Simulation summary

According to DFT-HSE06, F on O's site next to Si on Hf's site in monoclinic HfO2 (P21/c) (charge 0, spin 1/2, on the O site with 3 Hf at a mean 2.08 Å, about C1 symmetry, nucleus: Hf with 7 O at 2.03 to 2.24 Å, 3.48 Å from the atom with the most spin) (remark: the isotropic part lacks core polarization) has an A_iso(¹⁷⁷Hf) of 9.13 MHz and a ¹⁷⁷Hf anisotropic hyperfine parameter b (A∥ = a + 2b) of 0.78 MHz.
According to DD-PBE0 on HSE06 geometries, Ga on Hf's site next to N on O's site in HfZrO4 (Pc) (polar orthorhombic phase, Hf and Zr in alternate (001) planes, charge +1, spin 1/2, on the O site with 2 Hf and 1 Zr at a mean 2.11 Å, about C1 symmetry, nucleus: Hf with 7 O at 2.08 to 2.30 Å, 3.07 Å from the atom with the most spin) (remark: the isotropic part lacks core polarization) has an A_iso(¹⁷⁷Hf) of 23.0 MHz and a ¹⁷⁷Hf anisotropic hyperfine parameter b (A∥ = a + 2b) of 2.26 MHz.
According to DD-PBE0 on HSE06 geometries, F on O's site next to Si on Hf's site in HfSiO4 (I41/amd) (charge +2, spin 1/2, about C1 symmetry, nucleus: Hf with 8 O at 2.05 to 2.56 Å, 2.15 Å from the atom with the most spin) (remark: the isotropic part lacks core polarization) has an A_iso(¹⁷⁷Hf) of -16.1 MHz and a ¹⁷⁷Hf anisotropic hyperfine parameter b (A∥ = a + 2b) of 0.51 MHz.